Simulation summary

Q: What does RPBE at r2SCAN's lattice give for a boron–boron defect pair (B_{Si}–B_{C}) in 3C-carborundum (3C polytype, defect charge +1, C_3v-symmetric configuration) (remark: may depend on the cell's size and k-points)?
A: The mean B–C bond length (3 bonds, defect B atom nearest to C) is 1.643 Å and the mean B–Si bond length (3 bonds, defect B atom nearest to Si) is 1.953 Å.